Computed values

According to r2SCAN, a Zn atom (neighbours O at 1.96, 1.97 and 2.04 Å; H at 1.59 Å; nearest metal Zn at 3.02 Å; 1.59 Å from the defect) at interstitial H (charge -1; as H on metal; nearest metals Zn at 1.6 Å, Ga at 2.2 Å, Ga at 2.6 Å, Ga at 3.0 Å and Zn at 3.1 Å) in amorphous mixed oxide of indium, gallium and zinc in the atomic proportions 1:1:4 (remark: not checked against measurements; a learned potential made the glass; usually not the lowest form at this charge; includes a lasting rearrangement of the glass; without the cell's charged background, about 0.2 eV higher per unit of positive charge; with the core hole its sign may differ) has an initial-state ΔBE(Zn 1s) vs. the Zn mean in the defect-free film of 0.19 eV and an initial-state Zn 1s core-level shift (CLS) from the same atom's binding energy in the pristine structure of 0.06 eV.

According to r2SCAN, a Zn atom (bonded to 4 O; 1.94 Å from the defect) at an O vacancy (charge +2; the missing O was bonded to 2 In and 1 Zn; nearest metals Zn at 1.9 Å, In at 2.2 Å, In at 2.3 Å, In at 3.2 Å and In at 3.5 Å) in amorphous mixed oxide of indium, gallium and zinc in the atomic proportions 10:1:1 (remark: not checked against measurements; a learned potential made the glass; without the cell's charged background, about 0.2 eV higher per unit of positive charge; with the core hole its sign may differ) has an initial-state ΔBE(Zn 1s) vs. the Zn mean in the defect-free film of 0.24 eV and an initial-state Zn 1s core-level shift (CLS) from the same atom's binding energy in the pristine structure of 0.41 eV.

At the r2SCAN level, a Zn atom (bonded to 4 O; to 5 O without the defect; 3.98 Å from the defect) at interstitial H (charge -1; as a hydroxyl; nearest metals In at 2.4 Å, In at 2.7 Å, In at 2.7 Å, In at 3.3 Å and In at 3.4 Å) in amorphous In-Zn oxide (In:Zn = 2:1) (remark: not checked against measurements; a learned potential made the glass; it may ionize in a larger cell; metals trap two of the electrons, and in HSE06 such forms are almost never as stable as charge +1; without the cell's charged background, about 0.2 eV higher per unit of positive charge; with the core hole its sign may differ) shows an initial-state ΔBE(Zn 1s) vs. the Zn mean in the defect-free film of 0.69 eV and an initial-state Zn 1s core-level shift (CLS) from the same atom's binding energy in the pristine structure of 0.53 eV.

At the r2SCAN level, a Zn atom (bonded to 4 O; 3.84 Å from the defect) at an O vacancy holding two H (charge +2; as one H on metal and a hydroxyl; the missing O was bonded to 2 Ga and 2 Zn; nearest metals Zn at 1.5 Å, Ga at 1.9 Å, Zn at 2.2 Å, Ga at 2.3 Å and Ga at 3.3 Å) in amorphous In-Ga-Zn oxide (In:Ga:Zn = 1:3:2) (remark: not checked against measurements; a learned potential made the glass; without the cell's charged background, about 0.2 eV higher per unit of positive charge; with the core hole its sign may differ) shows an initial-state ΔBE(Zn 1s) vs. the Zn mean in the defect-free film of -0.32 eV and an initial-state Zn 1s core-level shift (CLS) from the same atom's binding energy in the pristine structure of -0.13 eV.